DFT results

| Formula | Space group | System | Method | Remark | Result |
|---|---|---|---|---|---|
| wurtzite CdSe | P63mc | interstitial Mg, with the pure elements as reservoirs | HSE06 | a lower state may be missing; not checked against measurements | defect formation energy E^f for a mid-gap Fermi level -0.86 eV; energetically most favorable charge state, Fermi level halfway between VBM and CBM 2 e; defect formation energy at the valence band maximum (q = +2) -2.44 eV |
| monoclinic arsenic triselenide | - | In substituting for As (InAs), Wyckoff 4e, CN = 3 (Se), ⟨d⟩ = 2.42 Å, μ = μ(pure element) for each species | rev-vdW-DF2 with HSE06 band edges | not checked against measurements | defect formation energy E^f for a mid-gap Fermi level -0.24 eV; energetically most favorable charge state, Fermi level halfway between VBM and CBM 0.00 e |